Calculated properties

Compound; Case; Method; Remark; Energy of the transition state less that on the clean surface, both relative to the gas [eV]
(CH3)2NNH2(ads) → CH3N(CH2)NH2(ads) + H(ads) on Rh(111) with 1.3 nm⁻² of preadsorbed hexafluoroacetylacetonate; 1.57 nm² cell, hfac: hexafluoroacetylacetonate; r2SCAN+rVV10//rev-vdW-DF2; "the same calculation in rev-vdW-DF2 missed its lab check on clean surfaces' barriers; the slab's lower magnetic state isn't used; the clean surface's cell may differ in width"; -0.49
reaction Ru(CH2CHCHCH2)(PhEt)* → Ru(CH2CHCHCH2)* + PhEt* on Ru(10-15) precovered with 1.2 PhEt per nm²; 1.69 nm² cell, PhEt: ethylbenzene; RPBE//rev-vdW-DF2; "the barrier may be too high, as the path starts above the reactants' lowest state; the saddle has no imaginary mode on a rigid slab; the clean surface's value is doubtful"; 0.89
H2* dissociation to 2 H* on NH/Mo(110) at a coverage of 12.5 NH/nm²; cell cross-section 1.12 nm^2; r2SCAN+rVV10//rev-vdW-DF2; "the same calculation in rev-vdW-DF2 missed its lab check on clean surfaces' barriers; it binds differently on the clean surface; the top lies below the separated reactants or products"; 0.28
reaction Ir(EtCp)(cod)* → Ir(EtCp)* + cod* on Ir(111) precovered with 3.7 NH per nm²; 1.61 nm² cell, cod: 1,5-cyclooctadiene; RPBE//rev-vdW-DF2; "the layer has a lower arrangement that the search missed; the search may have missed a lower arrangement of the layer; only an estimate, as no saddle converged; it binds differently on the clean surface; DFT didn't follow the whole path; the clean surface's value is doubtful"; 0.93